Calculated properties

Crystal	Symmetry	Case	Functional	Calculated band gap [eV]	lab value
In<sub>2</sub>Ga<sub>3</sub>As<sub>3</sub>Bi<sub>2</sub>	R3m	-	DFT-HSE06	0.0	-
HgBaRbSb	F-43m	using the KBaHgSb cell parameters	DFT-r2SCAN	1.0	-
Zn<sub>3</sub>S<sub>2</sub>Se	R3m	biaxially strained by +1.5% in the (0001) plane	DSH	3.3	-
CsHO	Cmc21	on the lattice of RbHO	GW (G₀W₀@HSE06)	6.3	-
Sc<sub>3</sub>S<sub>4</sub>	I4/mmm	biaxially strained by +1.6% in the (100) plane	DFT-PBEsol	0.0	-
ScAlO3	R-3	on the lattice of GaAlO3	DFT-HSE06	6.7	-
KAuS	Cmcm	-	r2SCAN0	4.0	-
SbOCl2Br	C2/m	-	GW (G₀W₀@r2SCAN)	3.1	-
VW<sub>3</sub>NbC<sub>5</sub>	P3m1	-	DFT-r2SCAN	0.0	-
PtNiCo<sub>4</sub>Fe<sub>2</sub>B<sub>4</sub>	Amm2	-	DFT-HSE06	0.0	-
Sc2InGaN4	Pm	on the lattice of Sc2InAlN4	AM05	1.7	-
CdCN<sub>2</sub>	R-3m	(0001) in-plane biaxial strain of +1%, no out-of-plane cell relaxation	DFT-r2SCAN	2.7	-
SiGe	P-6m2	biaxially strained by +1% in the (0001) plane	DFT-HSE06	1.0	Si0.5Ge0.5 (alloy, amorphous): optical gap = 1.45 eV (film, hydrogenated a-Si,Ge:H, about 50 at.% Ge, glow discharge, Tauc plot)
In<sub>2</sub>RbCsBr<sub>6</sub>	Cm	-	DFT-HSE06	3.6	-
Zn5GaSn	P4/mmm	-	DFT-HSE06	0.0	-
In<sub>4</sub>PSb<sub>3</sub>	R3m	biaxially strained by -3% in the (0001) plane	DFT-HSE06	0.0	-